First-principles data

Formula  Space group  Case  Theory  Calculated band gap [eV]  expt.
scandium oxide  R3m  +2.4% uniaxial deformation along [11-20], cell otherwise fixed  DFT-PBE  2.93  unstrained Sc2O3 (cubic, Ia-3): band gap 6.0 eV
CuLi2F3  Immm  at 4.5 GPa  r2SCAN+D3(BJ)  0.84  -